r2SCAN run on non-crystalline InGaZnO4 formed by cooling at 270 kelvin per picosecond, O atom (bonded to 1 In and 2 Ga; 3.25 Å from the defect) at an O vacancy (charge +2; the missing O was bonded to 1 Ga and 2 Zn; nearest metals Zn at 2.2 Å, Zn at 2.4 Å, Ga at 2.5 Å, Ga at 2.7 Å and Ga at 2.7 Å) (remark: such values missed their lab check; a learned potential made the glass; includes a lasting rearrangement of the glass) finished: quadrupole coupling C_Q of ¹⁷O = 3.88 MHz, field-gradient asymmetry η = 0.33